Nd2 Pd3 Sb4 (space group Cmce)
functional: r2SCAN+rVV10
remark: 4f moments left out
net spin moment: 0.00 μB/atom

Ni1 O5 Zr2 (space group P-1)
functional: r2SCAN+U
net spin moment: 0.00 μB/atom

BaCuFeO3 (space group I4mm)
functional: r2SCAN+U
net spin moment: 0.00 μB/atom

Cr1 F6 Xe1 (space group P2$_{1}$/c)
functional: r2SCAN+U+rVV10
net spin moment: 0.00 μB/atom

Fe1 K4 Te3 (space group P2$_{1}$/m)
functional: HSE
net spin moment: 0.00 μB/atom

Ga1 O5 Ti1 Y1 (space group Pbam)
functional: r²SCAN
net spin moment: 0.00 μB/atom

Al2 In1 O6 Ti1 (space group P-1)
functional: r2SCAN+U
remark: the magnetic order is undecided
net spin moment: 0.10 μB/atom

Ga1 Sc1 Se1 Te2 (space group P2$_{1}$/c)
functional: r2SCAN+rVV10
net spin moment: 0.00 μB/atom